Calculated properties

Compound	System	Method	Remark	ε_HOMO relative to E_vac on the atom's side [eV]	Lowest unoccupied eigenvalue aligned to the electrostatic vacuum potential on the atom's side [eV]
one Cs atom on free-standing monolayer h-BN with a six-atom hole (one ring)	where it lands, in a periodic sheet of 66 atoms	r²SCAN+rVV10	-	-3.54	-2.29
Zn adatom on a free-standing 1H-MoTe2 monolayer containing a single top-layer Te vacancy	where it lands from above, in a periodic sheet of 62 atoms	r²SCAN+rVV10	-	-4.99	-4.21
In adatom on freestanding pristine 1H-WSe2 monolayer, biaxially stretched by 2%	where it lands, in a periodic sheet of 81 atoms	HSE06+rVV10 on r²SCAN+rVV10 geometries	the spin state depends on the k-mesh	-3.75	-3.49
one Na atom on a suspended 1H-MoS2 monolayer having a single upper-face S vacancy, with 6% biaxial tensile strain	where it lands from above, in a periodic sheet of 80 atoms	r²SCAN+rVV10	-	-5.33	-4.87
one Cd atom on free-standing monolayer 1T-HfS2 with two S vacancies, one in each face and as close as they can be	where it lands, in a periodic sheet of 46 atoms	r²SCAN+rVV10	the spin state depends on the k-mesh	-4.78	-4.63
single Hf atom on unsupported 1H-phase MoSe2 monolayer with one substitutional O at an upper-face Se site	where it lands from above, in a periodic sheet of 81 atoms	r²SCAN+rVV10	-	-4.32	-3.91
Cd single atom + V_S(top) + V_S(bottom), nearest pair, in free-standing 1T-PtS2 monolayer	where it lands, in a periodic sheet of 46 atoms	r²SCAN+rVV10	-	-5.37	-4.92
one V atom on a free-standing 1H-MoSe2 sheet with an isolated Mo vacancy	where it lands, in a periodic sheet of 80 atoms	r²SCAN+rVV10	-	-5.03	-4.69
Sc adatom on free-standing 1L 1H-MoTe2 with one V_Mo point defect	where it lands, in a periodic sheet of 62 atoms	HSE06+rVV10 on r²SCAN+rVV10 geometries	-	-4.63	-3.82
one rhenium atom on free-standing monolayer 1H-WS2 with a vacancy of one tungsten and three of its sulfur neighbours (cut from the upper face)	where it lands from above, in a periodic sheet of 77 atoms	r²SCAN+rVV10	-	-5.59	-5.06
one Re atom on free-standing monolayer 1H-WSe2 with a vacancy of one W and all its six Se neighbours	where it lands, in a periodic sheet of 74 atoms	r²SCAN+rVV10	-	-5.40	-4.82
one Pt atom on free-standing pristine monolayer 1H-WSe2, at 6% biaxial tension	where it lands, in a periodic sheet of 81 atoms	r²SCAN+rVV10	-	-5.32	-4.56